r²SCAN run on In5AlAs2Sb4 (space group #25) finished: density of states within about 0.4 eV of the Fermi level = 0.400 states/eV per atom
r²SCAN run on Hf2NbC3 (space group #164), Sc at the Nb position (ScNb), 1/4 substitution finished: density of states within about 0.4 eV of the Fermi level = 0.183 states/eV per atom
HSEsol run on BaCaZn (space group C2/m), (010) surface, 4.4 Å film finished: density of states within about 0.2 eV of the Fermi level = 1.196 states/eV per atom
GFN1-xTB (tight binding) run on Zr3TiS4Se4, two-dimensional structure finished: calculated band gap = 0.38 eV
r2SCAN+SOC run on Ba4Ag2O (space group #11), neutral missing Ba atom (VBa) (14-fold site), 28-atom host supercell finished: density of states within about 0.4 eV of the Fermi level = 0.697 states/eV per atom
r²SCAN run on InSb3S6 (space group #36), two-dimensional structure, layer count 2 finished: ionization energy = 6.03 eV
HSE run on Sn3Ge4C(11-20) slab (space group #156), film thickness 4.0 Å finished: density of states within about 0.2 eV of the Fermi level = 0.362 states/eV per atom
r²SCAN run on TiAg, (101) film, about 14 Å thick, with Cd for the outermost Ag finished: work function = 4.10 eV
r²SCAN run on YNi11Si (space group #12) finished: density of states within about 0.4 eV of the Fermi level = 0.997 states/eV per atom, spin polarisation near the Fermi level = -57.54 %, largest spin moment on one atom = 0.660 μB
HSE run on BaAuSn3 (space group #107), Pd at the Au position (PdAu), 1/5 substitution (remark: doubtful) finished: substitution energy = -1.05 eV
r²SCAN run on ZrSi2-type hafnium digermanide(110) slab, film thickness 14.7 Å finished: density of states within about 0.2 eV of the Fermi level = 0.253 states/eV per atom
HSE run on Li2TlAsS4(100) slab (space group #121), film thickness 13.2 Å finished: mean distance to the nearest neighbour = 2.365 Å, distance between the film's outermost nuclei = 12.35 Å, shortest distance between two atoms = 2.138 Å